{"compound": "cubic TaAlCu4", "space_group": "#216", "method": "PET-OMat-S (machine-learned potential)", "longitudinal sound velocity vl (polycrystalline) [km s⁻¹]": 4.697, "aggregate shear-wave velocity VS [km s⁻¹]": 2.025, "ΘD (elastic) [K]": 286.7}
{"compound": "monoclinic Ag2Al5", "space_group": "#12", "method": "EAM (force field)", "G_VRH [GPa]": 26.94, "polycrystalline Young's modulus (Hill) [GPa]": 74.08, "Voigt-Reuss-Hill Poisson ratio ν_VRH": 0.375, "longitudinal sound velocity vl (polycrystalline) [km s⁻¹]": 5.197, "aggregate shear-wave velocity VS [km s⁻¹]": 2.327, "ΘD (elastic) [K]": 305.7}
{"compound": "RuPdP", "space_group": "F-43m", "method": "HSE06 hybrid DFT", "enthalpy of formation [eV atom⁻¹]": -0.63}
{"compound": "orthorhombic HfTi3CN", "space_group": "#38", "method": "optB88-vdW", "V/N [Å^3/atom]": 13.5}
{"compound": "Y2CuAgSn", "space_group": "Amm2", "system": "at 6 GPa", "method": "r2SCAN meta-GGA", "unit-cell edge length a [Å]": 3.486, "lattice parameter b [Å]": 4.346, "cell length c [Å]": 13.85, "crystallographic density Dx [g/cm^3]": 7.409, "mean distance to the closest neighbouring atom [Å]": 2.758, "shortest Ag–neighbor distance in the first coordination shell [Å]": 2.578}
{"compound": "tetragonal GaB2N2P", "space_group": "#119", "system": "(110) plane strained biaxially by -1.5%", "method": "r2SCAN meta-GGA", "unit-cell edge length a [Å]": 2.984, "cell length c [Å]": 12.74, "crystallographic density Dx [g/cm^3]": 4.402, "mean distance to the closest neighbouring atom [Å]": 1.771, "shortest B–neighbor distance in the first coordination shell [Å]": 1.706, "largest B–ligand distance in the first coordination shell [Å]": 1.895}
{"compound": "trigonal TiHfTaSe6", "space_group": "#156", "method": "rVV10", "V/N [Å^3/atom]": 23.7}
{"compound": "Sn2Si3Ge5", "space_group": "R3m", "system": "+1.5% shear strain between [0001] and [1-100]", "method": "r2SCAN+rVV10", "total energy per atom referenced to zero strain [meV atom⁻¹]": 0.718, "τ [GPa]": 0.641}